Computed values

α-cristobalite SiO2(101) with 4.9 single silanols per nm², band of the Si-O stretch of OH bonded to Si (mixed with the bend of OH bonded to Si; motion of the slab's own bonds; 5 modes per cell) at the reacting site before the step O-H* + HfBr4 → O-HfBr3* + HBr, 1.6 nm² cell by r2SCAN+rVV10 => mean length of the stretching bonds 1.630 Å, Cartesian force constant between the bond's two atoms (along the bond) 26.3 eV/Å², share of the named motion in the band 50 %